DFT results

compound & symmetry & theory & calculated band gap [eV] & experiment \\
\hline
gallium(II) oxide (GaO) & P6$_{3}$/mmc & hybrid DFT (HSE06) & 2.2 & - \\
AgGaSe$_{4}$Sn & I-4 & DFT (r2SCAN) & 1.3 & AgGaSe4Sn (tetragonal): band gap 1.7 eV \\
AsH$_{2}$Na & C2 & DD-r2SCANH with spin-orbit coupling & 3.7 & - \\
CsTl3I4 & Cmmm & DD-r2SCANH with spin-orbit coupling & 3.3 & - \\
SnMoO4 & Cc & hybrid DFT (HSE06) & 1.7 & - \\
AlGaSb$_{2}$ & P-4m2 & hybrid DFT (HSE06) & 1.1 & - \\
La3Cu2 & P4/mbm & DFT (r2SCAN) & 0.0 & - \\
Cs2NiP2 & Cmcm & hybrid DFT (HSE06) & 1.6 & - \\